Computed values

| crystal | system | theory | remark | 2D electron density lost by the bottom layer to the top layer [×10¹² cm⁻²] |
|---|---|---|---|---|
| R-type WSe2 homobilayer with AbA BcB stacking | biaxial strain ε = -4%, site order: bottom to top, uppercase = anion | r²SCAN+rVV10 | not checked against measurements | 0.95 |